Ta5NbC3 in P3m1 / DFT-PBEsol / formation energy -0.65 eV/atom
Ba2CN2Br2 in C2/m, (001)-plane biaxial strain: -0.5% / DFT-HSE06 / calculated band gap 5.01 eV
beta-GaS in P63/mmc, +3.6% shear strain between [1-100] and [0001] / r2SCAN+rVV10 / calculated band gap 2.01 eV; vs experiment: unstrained GaS (P63/mmc): band gap = 2.5 eV
TiSiC2 in P3m1 / OFR2 (remark: doubtful) / mean electron effective mass 0.30 m_e
HfTi3C2N2 in Pmmm / LDA (VWN) / density of states within about 0.2 eV of the Fermi level 0.294 states/eV per atom
MgCd4Se2Te3 in R3m, at 4 GPa / DFT-r2SCAN / calculated band gap 0.95 eV
tetragonal perovskite PbTiO3, (100)-plane biaxial strain: +1% / DFT-r2SCAN (remark: without LO-TO splitting) / highest zone-center phonon frequency 750 cm-1; vs experiment: unstrained PbTiO3 (tetragonal, P4mm): highest zone-centre phonon = 794 cm⁻¹ (single crystal, A1(LO3) mode, Raman)
Ta-Au compound TaAu in Pmmn / DFT-r2SCAN / electron-phonon coupling constant λ 0.396 / electrons' mean free path at 300 K 7.430 nm
Ti-Ru-In compound TiRu2In in Fm-3m / DFT-PBEsol / formation energy -0.34 eV/atom
Sc2PBi in P63/mmc, under 1 GPa pressure / DFT-PBEsol / volume 21.4 Å³/atom
YIrCoSi2 in I-4m2 / DFT-HSE06 / calculated band gap 0.00 eV
W-Al compound WAl in Fd-3m / DFT-PBEsol / phonon-limited resistivity at 300 K 26.1 μΩ cm
In3GaTeSeS2 in Cm / rVV10 / shear modulus (Hill average) 13.44 GPa / Young's modulus (Hill average) 34.57 GPa / highest zone-centre vibration of the computed cell 283.0 cm⁻¹ / energy of mixing from Ga4TeSeS2 and In4TeSeS2 in the Cm structure -0.643 meV/atom / Poisson's ratio (Hill average) 0.286
sodium lithium titanium fluoride (NaLiTiF6) in P312 / PET-MAD-S 1.6 (machine-learned potential) / elastic Debye temperature 461.7 K
LiCdSeCl in R3m / DFT-HSE06 (remark: doubtful) / hole mass (harmonic mean over directions) 0.398 m_e
Zn-Cu-Al compound ZnCuAl in Ama2 / DFT-r2SCAN / volume 13.4 Å³/atom